Calculated properties

1. luzonite Ga3AlAs4 (P-43m), Ti on Al's site, an ordered alloy: DFT-r2SCAN distance from the Ti atom to its nearest neighbour, As (charge +1) 2.48 Å, displacement of the Ti atom from the lattice site (charge +1) 0.01 Å, distance from the Ti atom to its nearest neighbour, As (charge 0) 2.52 Å, displacement of the Ti atom from the lattice site (charge 0) 0.01 Å, distance from the Ti atom to its nearest neighbour, As (charge -1) 2.53 Å, displacement of the Ti atom from the lattice site (charge -1) 0.00 Å